Computed values

Within HSE06 on r2SCAN geometries, an O atom (bonded to 1 Ga and 3 Zn; 3.33 Å from the defect) at an O vacancy (charge +2; the missing O was bonded to 4 Zn; nearest metals Zn at 1.9 Å, Zn at 2.1 Å, Zn at 2.4 Å, Zn at 3.0 Å and Zn at 3.3 Å) in amorphous oxide of Ga and Zn in the atomic ratio 1:2 (remark: such values missed their lab check; a learned potential made the glass; the sign means little, as η is near 1) is found to have a quadrupole coupling C_Q of ¹⁷O of 3.05 MHz.
Within DFT (r2SCAN), an O atom (bonded to 1 In, 1 Ga and 2 Zn; 3.54 Å from the defect) at an O vacancy with one H 3.3 Å away (charge -1; as H on metal; the missing O was bonded to 2 In and 2 Zn; the metals nearest to the vacant site are In at 1.6 Å, Zn at 1.8 Å, Zn at 2.0 Å, Zn at 2.3 Å and Zn at 3.6 Å) in amorphous 5:1:6 indium-gallium-zinc oxide (remark: such values missed their lab check; a learned potential made the glass; it may ionize in a larger cell; metals trap two of the electrons, and in HSE06 such forms are almost never as stable as charge +1) is found to have a quadrupole coupling C_Q of ¹⁷O of 1.72 MHz and a field-gradient asymmetry η of 0.73.
An O atom (bonded to 2 In and 1 Zn; 3.59 Å from the defect) at an O vacancy holding one H (charge -1; as H on metal; the missing O was bonded to 1 In, 1 Ga and 1 Zn; nearest metals Ga at 1.5 Å, In at 1.8 Å, Zn at 2.1 Å, In at 3.6 Å and In at 3.6 Å) in amorphous 2:1:1 indium-gallium-zinc oxide was studied in HSE06 on r2SCAN geometries (remark: such values missed their lab check; a learned potential made the glass; it may ionize in a larger cell; metals trap two of the electrons, and in HSE06 such forms are almost never as stable as charge +1), where its quadrupole coupling C_Q of ¹⁷O equals 5.16 MHz.
Within HSE06 on r2SCAN geometries, an O atom (bonded to 4 Zn at 1.95 to 2.05 Å) in amorphous oxide of In and Zn in the atomic ratio 1:5 (defect-free, melt-quenched sample 4) (remark: such values missed their lab check; a learned potential made the glass) is found to have a quadrupole coupling C_Q of ¹⁷O of 3.30 MHz.
Within HSE06 on r2SCAN geometries, an O atom (bonded to 4 In; 3.86 Å from the defect) at two interstitial H from a split H2 (charge 0; as one H on metal and a hydroxyl; the metals nearest to either H are In at 1.8 Å, Zn at 2.3 Å, In at 2.6 Å, In at 2.8 Å and In at 3.2 Å) in amorphous oxide of In and Zn in the atomic ratio 5:1 (remark: such values missed their lab check; a learned potential made the glass) is found to have a quadrupole coupling C_Q of ¹⁷O of -1.66 MHz.
An O atom (bonded to 1 In and 3 Zn at 1.89 to 2.20 Å) in amorphous oxide of In and Zn in the atomic ratio 1:2 (defect-free, melt-quenched sample 4) was studied in DFT (r2SCAN) (remark: such values missed their lab check; a learned potential made the glass; the sign means little, as η is near 1), where its quadrupole coupling C_Q of ¹⁷O equals 1.24 MHz and its field-gradient asymmetry η equals 0.96.
An O atom (bonded to 3 In and 1 Zn; to 2 In and 2 Zn without the defect; 2.68 Å from the defect) at an O vacancy with one H 2.2 Å away (charge -1; as H on metal; the missing O was bonded to 2 In and 1 Zn; the metals nearest to the vacant site are In at 1.6 Å, In at 1.8 Å, Zn at 2.3 Å, In at 3.2 Å and In at 3.3 Å) in amorphous In-Zn oxide (In:Zn = 1:1) was studied in HSE06 on r2SCAN geometries (remark: such values missed their lab check; a learned potential made the glass; the structure isn't a minimum in HSE06; it may ionize in a larger cell; metals trap two of the electrons, and in HSE06 such forms are almost never as stable as charge +1), where its quadrupole coupling C_Q of ¹⁷O equals 2.56 MHz.
An O atom (bonded to 1 In, 1 Ga and 1 Zn; 3.67 Å from the defect) at interstitial H (charge -1; as H on metal; nearest metals Ga at 1.5 Å, In at 2.3 Å, Ga at 3.4 Å, Ga at 3.7 Å and Zn at 3.8 Å) in amorphous In-Ga-Zn oxide (In:Ga:Zn = 3:2:1) was studied in LAK on r2SCAN geometries (remark: such values missed their lab check; a learned potential made the glass; usually not the lowest form at this charge; includes a lasting rearrangement of the glass), where its quadrupole coupling C_Q of ¹⁷O equals 5.67 MHz.